gas-phase dissociative ionization e⁻ + GeH2(NCMe) → GeH2 + MeCN⁺ + 2 e⁻, NCMe: acetonitrile | ωB97M-V//ωB97X-D3(BJ) (remark: not checked against measurements) | thermochemical threshold at 0 K 12.50 eV
gas-phase ion-pair formation e⁻ + Mn(allyl) → Mn⁺ + allyl⁻ + e⁻ | r²SCAN-D4//ωB97X-D3(BJ) (remark: not checked against measurements) | thermochemical threshold at 0 K 8.16 eV
gas-phase dissociative ionization e⁻ + MoO(NMe2)2 → MoO(NMe2)⁺ + NMe2 + 2 e⁻ | ωB97M-V//ωB97X-D3(BJ) (remark: not checked against measurements) | thermochemical threshold at 0 K 10.40 eV
gas-phase DEA channel WOF4(AsH3) + e⁻ → WF4(AsH3)⁻ (as loosely bound fragments) + O | B2GP-PLYP-D3(BJ)//ωB97X-D3(BJ) (remark: not checked against measurements) | thermochemical threshold at 0 K 5.65 eV
the gas-phase dissociative electron attachment e⁻ + MgMeCl → MgCl + CH3⁻ | r²SCAN-D4//ωB97X-D3(BJ) (remark: not checked against measurements) | thermochemical threshold at 0 K 2.59 eV
dissociative electron capture by gaseous MoSF4 to give MoSF3 + F⁻ | CCSD(T)//ωB97X-D3(BJ) (remark: not checked against measurements; some of this molecule's thresholds have a large triples correction) | thermochemical threshold at 0 K 1.12 eV
the gas-phase ion-pair formation e⁻ + ZnEt(NiPr2) → Zn(NiPr2)⁻ + C2H5⁺ + e⁻ | PBE0-D3(BJ)//ωB97X-D3(BJ) (remark: not checked against measurements) | thermochemical threshold at 0 K 9.84 eV
gas-phase dissociative electron attachment e⁻ + HNEt2 → CH3CH2NHCH2 + CH3⁻, parent molecule: diethylamine | CCSD(T)//ωB97X-D3(BJ) (remark: not checked against measurements) | thermochemical threshold at 0 K 3.42 eV